Formula	Space group	System	Theory	Remark	Result
LaTi2Ir2	I4/mmm	-	r²SCAN	-	mean atomic volume 20.0 Å³/atom
HfRh	Pm-3m	-	PBEsol	-	DOS within ~0.2 eV of E_F 0.888 states/eV per atom; average band velocity magnitude at E_F 5.702 10⁵ m/s
Ca₂AuAg	Fm3̄m	-	PET-OMAD-S (machine-learned potential)	-	mean atomic volume 23.3 Å³/atom
VFeIrPt	Pmmm	-	WC	doubtful: it includes the strain energy of another functional's geometry	enthalpy of formation -0.39 eV atom⁻¹
ScZrF₆	Fm3̄m	-	LDA	-	enthalpy of formation -3.88 eV atom⁻¹
Ta2NbAsP2	Amm2	-	PET-MAD-S 1.6 (machine-learned potential)	-	K_0 170 GPa
RbHgScF₆	P312	-	r²SCAN	-	calculated band gap 4.01 eV
Hf₄FeNi	P4/mmm	-	PET-OMat-S (machine-learned potential)	-	K_0 126 GPa
CuIn₂AsTe₂	I4̄m2	-	PET-OMAD-S (machine-learned potential)	-	lowest zone-centre optic mode frequency (negative when imaginary) 41.82 cm-1
TiCoSi	P-62m	+2.4% uniaxial strain along [11-20]	PBEsol	-	lowest zone-centre optic mode frequency (negative when imaginary) 96.10 cm-1
Gd₄O₄SeS	C2/m	-	HSE06	-	calculated band gap 3.46 eV
Mo6IrAl	Pm-3	-	HSE12s	-	calculated band gap 0.00 eV
K₄H₂ClBr	P2/m	at 4 GPa	HSE06	-	calculated minimum vertical band gap 5.279 eV
Y₄Te₃Se₃S	C2	-	r²SCAN	doubtful: the cell and its end members may not have kept one structure	ΔH_mix relative to Y₄Te₃S₄ (C2/m) and Y₄Te₃Se₄ (C2/m) 6.653 meV per atom
YBC	P6̄m2	-	r²SCAN	-	DOS within ~0.4 eV of E_F 0.127 states/eV per atom; Γ-point frequency of the computational cell's topmost phonon branch 800.8 cm-1
Zr₂AuAl₃	R3̄m	-	HSE06	-	enthalpy of formation -0.67 eV atom⁻¹